compound & system & method & remark & result \\
\hline
the gas-phase reaction Al(CH3CH(CH3)O)(CH3)2 + Si(OH)2(OSiH3)2 → Al(OSi(OH)(OSiH3)2)(CH3CH(CH3)O)(CH3) + CH4 & second reactant: a molecular model of a geminal silanol; surface modeled: silica & PW6B95-D3(BJ)//ωB97X-D3(BJ) & not checked against measurements; the new group bends back onto the metal, which a surface may not allow & reaction enthalpy at 298 K -189.4 kJ/mol \\
gas-phase reaction ZnH(OMe) → ZnH2 + HCHO & - & r2SCAN-D4//PBE0-D3(BJ) & not checked against measurements & reaction enthalpy at 298 K 135.0 kJ/mol \\
the gas-phase reaction MoOF4 + Si(OH)(OSiH3)3 → MoO(OSi(OSiH3)3)F3 + HF & second reactant: a molecular model of a lone silanol; surface modeled: silica & PW6B95-D3(BJ)//ωB97X-D3(BJ) & not checked against measurements; the new group bends back onto the metal, which a surface may not allow & reaction enthalpy at 298 K -20.9 kJ/mol \\
gas-phase reaction Ti(NEt2)4 + SiH4 → TiH(NEt2)3 + SiH3(NEt2) & - & ωB97M-V//PBE0-D3(BJ) & not checked against measurements & reaction enthalpy at 298 K 43.5 kJ/mol; Gibbs energy of reaction at 298 K and 1 bar 28 kJ/mol; Gibbs energy of reaction at 500 K and 1 bar 18 kJ/mol; Gibbs energy of reaction at 700 K and 1 bar 8 kJ/mol \\
gas-phase oxygen transfer Ir(acac)(CO)2 + N2O → IrO(acac)(CO)2 + N2 & acac: acetylacetonate & PW6B95-D3(BJ)//ωB97X-D3(BJ) & the same calculation in ωB97M-V missed its lab check on transition metals' reaction enthalpies & reaction enthalpy at 298 K 39.9 kJ/mol \\
gas-phase ligand exchange Cu(iPr-amd) + SiH3N(CH3)2 → Cu(N(CH3)2) + SiH3N(C(CH3)(NCH(CH3)2))(CH(CH3)2) & iPr-amd: N,N'-diisopropylacetamidinate & ωB97M-V//ωB97X-D3(BJ) & not checked against measurements & reaction enthalpy at 298 K 84.8 kJ/mol; Gibbs energy of reaction at 100 °C and 1 bar 87.8 kJ/mol; Gibbs energy of reaction at 200 °C and 1 bar 88.3 kJ/mol; Gibbs energy of reaction at 300 °C and 1 bar 88.8 kJ/mol; Gibbs energy of reaction at 400 °C and 1 bar 89.3 kJ/mol \\
gas-phase reaction TeH(NEtMe) → TeH2 + MeN=CHMe & - & CCSD(T)//PBE0-D3(BJ) & not checked against measurements & reaction enthalpy at 298 K 21.8 kJ/mol \\
the gas-phase ligand exchange SnCl4 + SiH2I2 → SnCl3I + SiH2ClI & - & r2SCAN-D4//ωB97X-D3(BJ) & not checked against measurements & reaction enthalpy at 298 K -35.9 kJ/mol \\
the gas-phase reaction SiCl2(CH3)2 → SiCl2(CH2)(CH3) + H & - & rev-vdW-DF2//PBE0-D3(BJ) & not checked against measurements & reaction enthalpy at 298 K 426.4 kJ/mol \\
gas-phase reaction MoCpH(CO)3 + NH3 → MoH(NH2)(CO)3 + CpH & - & PBE0-D3(BJ) & not checked against measurements & reaction enthalpy at 298 K 223.6 kJ/mol; reaction entropy at 298 K and 1 bar 34 J/(mol K) \\
gas-phase reaction Nb(NtBu)(NEt2)3 → Nb(NtBu)(NHEt)(NEt2)2 + C2H4 & - & ωB97M(2)//PBE0-D3(BJ) & not checked against measurements & reaction enthalpy at 298 K 83.5 kJ/mol \\
gas-phase reaction Cu(hfac)2 + HF → CuF(hfac) + Hhfac & hfac: hexafluoroacetylacetonato & PBE0-D3(BJ) & not checked against measurements & reaction enthalpy at 298 K 97.4 kJ/mol; reaction entropy at 298 K and 1 bar 72 J/(mol K) \\
the gas-phase oxidative addition PtCl2(CO)2 + HI → PtHCl2I(CO)2 & - & PBE0-D3(BJ)//ωB97X-D3(BJ) & the same calculation in ωB97M-V missed its lab check on transition metals' reaction enthalpies & reaction enthalpy at 298 K 77.7 kJ/mol \\
HfCl₄ + HCOOH → Hf(HCOO)Cl₃ + HCl (gas-phase protonolysis) & - & PBE0-D3(BJ)//ωB97X-D3(BJ) & the same calculation in ωB97M-V missed its lab check on transition metals' reaction enthalpies & reaction enthalpy at 298 K 2.8 kJ/mol \\
the gas-phase reaction CH3NC(CH3)NCH2 → CH3NCCH2 + CH2NH & - & optB88-vdW//PBE0-D3(BJ) & not checked against measurements & reaction enthalpy at 298 K 119.1 kJ/mol \\
gas-phase reaction SiH2(CH3)2 → C2H6 + SiH2 & - & ωB97M(2)//PBE0-D3(BJ) & not checked against measurements & reaction enthalpy at 298 K 273.0 kJ/mol \\
gas-phase reaction Hf(CH3O)(MeCp)2(CH3) + SiH(NH2)3 → HfH(CH3O)(MeCp)2 + Si(CH3)(NH2)3 & second reactant: a molecular model of a hydride on nitride; surface modeled: silicon nitride & r2SCAN-D4//ωB97X-D3(BJ) & not checked against measurements & reaction enthalpy at 298 K -26.4 kJ/mol \\
the gas-phase reaction SnH3I → SnH2 + HI & - & CCSD(T)//PBE0-D3(BJ) & not checked against measurements & reaction enthalpy at 298 K 174.7 kJ/mol \\
gas-phase reaction Ti(NEt2)(OMe)3 → Ti(NHEt)(OMe)3 + C2H4 & - & ωB97M(2)//PBE0-D3(BJ) & not checked against measurements & reaction enthalpy at 298 K 84.8 kJ/mol \\
the gas-phase protolysis HfCl4 + H2O2 → Hf(OOH)Cl3 + HCl & - & PBE0-D3(BJ)//ωB97X-D3(BJ) & the same calculation in ωB97M-V missed its lab check on transition metals' reaction enthalpies & reaction enthalpy at 298 K 7.4 kJ/mol \\
the gas-phase reaction SiHCl3 + H2O → SiCl3(OH) + H2 & - & r2SCAN-D4//PBE0-D3(BJ) & - & reaction enthalpy at 298 K -100.4 kJ/mol \\
vapor-phase conversion of TiI₄ and Al(CH₃)₂Cl into TiClI₃ and Al(CH₃)₂I by exchange of ligands & - & ωB97M-V//ωB97X-D3(BJ) & not checked against measurements & reaction enthalpy at 298 K 0.6 kJ/mol; Gibbs energy of reaction at 100 °C and 1 bar -6.1 kJ/mol; Gibbs energy of reaction at 200 °C and 1 bar -8.2 kJ/mol; Gibbs energy of reaction at 300 °C and 1 bar -10.4 kJ/mol; Gibbs energy of reaction at 400 °C and 1 bar -12.5 kJ/mol \\
gas-phase ligand exchange MoH2Cp2 + Al(CH3)3 → MoH2(CH3)Cp + Al(CH3)2Cp & - & PW6B95-D3(BJ)//ωB97X-D3(BJ) & not checked against measurements & reaction enthalpy at 298 K 237.4 kJ/mol \\
reaction ZrCl₄(g) + SiH₄(g) → Zr(SiH₃)Cl₃(g) + HCl(g) & - & CCSD(T)//ωB97X-D3(BJ) & not checked against measurements & reaction enthalpy at 298 K 199.0 kJ/mol \\
gas-phase reaction Al(N(CH3)2)2(CH3O) → AlH(N(CH3)2)2 + HCHO & - & PBE0-D3(BJ) & not checked against measurements & reaction enthalpy at 298 K 213.3 kJ/mol; reaction entropy at 298 K and 1 bar 147 J/(mol K) \\
the gas-phase insertion TaBr5 + SiF2 → Ta(SiBrF2)Br4 & - & PBE0-D3(BJ)//ωB97X-D3(BJ) & the same calculation in ωB97M-V missed its lab check on transition metals' reaction enthalpies & reaction enthalpy at 298 K -124.9 kJ/mol \\
the gas-phase reaction Pt(CH3)2(CO)2 → Pt(CH3)(CO)2 + CH3 & - & ωB97M-V//PBE0-D3(BJ) & not checked against measurements & reaction enthalpy at 298 K 273.7 kJ/mol \\
gas-phase reaction Nb(OEt)5 + SiH4 → NbH(OEt)4 + SiH3(OEt) & - & ωB97M-V//PBE0-D3(BJ) & not checked against measurements & reaction enthalpy at 298 K 37.4 kJ/mol; Gibbs energy of reaction at 298 K and 1 bar 26 kJ/mol; Gibbs energy of reaction at 500 K and 1 bar 17 kJ/mol; Gibbs energy of reaction at 700 K and 1 bar 8 kJ/mol \\
the gas-phase oxidative addition W(CO)5 + CH4 → WH(CH3)(CO)5 & - & PW6B95-D3(BJ)//ωB97X-D3(BJ) & the same calculation in ωB97M-V missed its lab check on transition metals' reaction enthalpies & reaction enthalpy at 298 K 59.2 kJ/mol \\
gas-phase reaction Hf(NMe2)3(NiPr2) → HfH(NMe2)3 + iPrN=CMe2 & - & PBE0-D3(BJ) & not checked against measurements & reaction enthalpy at 298 K 173.2 kJ/mol; reaction entropy at 298 K and 1 bar 199 J/(mol K) \\
the gas-phase reaction Ga(NMe2)3 + NH3 → Ga(NH2)(NMe2)2 + HNMe2 & - & CCSD(T)//PBE0-D3(BJ) & not checked against measurements & reaction enthalpy at 298 K 0.9 kJ/mol \\
gas-phase reaction In(NEtMe)3 + H2O → In(NEtMe)2(OH) + HNEtMe & - & ωB97M(2)//PBE0-D3(BJ) & not checked against measurements & reaction enthalpy at 298 K -25.0 kJ/mol \\